Simulation summary

| compound | space group | functional | remark | result |
|---|---|---|---|---|
| Li₄MnCr₃O₈ | C2/m | r²SCAN+U | - | volumetric mass density 4.31 g/cm^3; energy relative to competing phases 16 meV/atom |
| KNi₂TeS | I4mm | r²SCAN | the magnetic order is undecided | magnetization M 0.35 μB/atom |